## amorphous Si3N4 with 4.3 NH2 and 4.3 NH per nm², bis(ethylcyclopentadienyl)manganese adsorbed, 1.16 nm² cell
r²SCAN+rVV10 results
remark: crowded by its periodic images; includes a change of spin, on which the methods differ by about 1 eV; one patch of a glass that a learned potential made; the slab has a lower form
shortest distance from the molecule's C to the surface's H: 2.23 Å
adsorbate net charge from Bader analysis: -0.01 e